Calculated properties

- Nowotny–Juza lithium zinc phosphide: PBE theoretical smallest direct gap 1.523 eV
- Zr2NbO6 [#164]: LDA density of states within about 0.2 eV of the Fermi level 0.662 states/eV per atom